Calculated properties

Task: estimate the SOGGA result for CsSnCl2Br (Cm).
Answer: transverse sound velocity vt of the polycrystalline aggregate 1.149 km s⁻¹ and Debye temperature ΘD from the average sound velocity 117.2 K